DFT results

crystal & symmetry & functional & density of states N(E) averaged over approximately EF ± 0.2 eV [states/eV per atom] \\
\hline
Li2HfP2 & P-3m1 & LDA & 0.099 \\